DFT results

We ran GGA-PBEsol on ordered Cd0.25Zn0.75Se0.5Te0.5 in Cm ((001)-plane biaxial strain: +3.6%, cell clamped out of plane) and found that its calculated direct gap Eg,dir is 0.354 eV.
When ordered CsAgCdTe1.5Se0.5 in C2 is calculated with GGA-PBEsol (remark: without LO-TO splitting), the highest phonon wavenumber at q = 0 (without LO–TO splitting) is 158 cm⁻¹.
When MgScPdCu in F-43m is calculated with GGA-PBEsol, the elastic stiffness coefficient c44 is 51.03 GPa, the isotropically averaged Drude plasma energy is 6.230 eV, the (ρλ)_avg over directions is 8.238 10⁻¹⁶ Ω m², the Poisson's ratio νH in the Hill approximation is 0.334, the longitudinal sound velocity vl (polycrystalline) is 4.958 km s⁻¹ and the polycrystalline transverse sound velocity is 2.473 km s⁻¹.
We ran optB86b-vdW on alpha-NbPd3 ((110) biaxial strain, ε = -1%) and found that its DOS near EF (about ±0.2 eV) is 0.490 states/eV per atom, its average Fermi velocity is 4.483 10⁵ m/s, its ΔE vs. the undeformed cell is 3.847 meV atom⁻¹ and its average in-plane stress (σxx + σyy)/2 (tensile > 0) is -3.996 GPa.
When AuNa3 in I4/mmm is calculated with HSE06, the calculated Eg is 0.00 eV.
When AlZrZn2 in P4/mmm is calculated with r²SCAN, the mass density is 6.248 g/cc, the average distance from each atom to its closest neighbor is 2.726 Å, the unit cell dimension a is 3.111 Å, the cell parameter along the c axis is 6.836 Å and the ⟨d⟩ from the Al site to its 12 NNs is 2.811 Å.
We ran TASK on NaAgAl2S2Te2 in C2 (remark: doubtful) and found that its hole eff. mass (directional harmonic avg.) is 1.433 m₀.
When MgAg2SnS4 in I-42m is calculated with SevenNet-l3i5 (machine-learned potential), the volume is 24.6 Å³ per atom.
When VFe3O6 in R3 is calculated with r²SCAN (remark: not the ground state; doubtful: the result may have an error that comes from the set-up or the analysis), the largest normal-mode wavenumber at the simulation cell's Brillouin-zone center is 759.8 cm⁻¹.
We ran r²SCAN on ordered Ge3.5Si2.5C in R3m and found that its DOS near EF (about ±0.4 eV) is 0.073 states/eV per atom.
When fluorite CaF2 (applied [110]–[001] shear of +1.12%) is calculated with vdW-DF3-opt1, the lowest zone-center optical phonon frequency (negative if imaginary) is 256.5 cm⁻¹.
When ScNbRu4 in F-43m is calculated with vdW-DF-cx, the DOS near EF (about ±0.2 eV) is 1.105 states/eV per atom.
We ran PET-OMAD-S (machine-learned potential) on ordered In0.4Al0.6As0.2P0.8 in R3m and found that its volume is 22.8 Å³ per atom.
When K3Cu3P2 in R-3m is calculated with PET-OMAD-S (machine-learned potential), the bulk modulus K is 28 GPa.
We ran PET-OMat-S (machine-learned potential) on ordered In0.75Ga0.25P0.25Sb0.75 in Pm and found that its lowest zone-center optical phonon frequency (negative if imaginary) is 11.18 cm⁻¹.
When ordered ScAgAl0.25In0.75 in Imm2 is calculated with optB88-vdW (remark: doubtful: it includes the strain energy of another functional's geometry), the formation energy referenced to the P-6m2 phases of ScAgIn and ScAgAl is 2.805 meV atom⁻¹.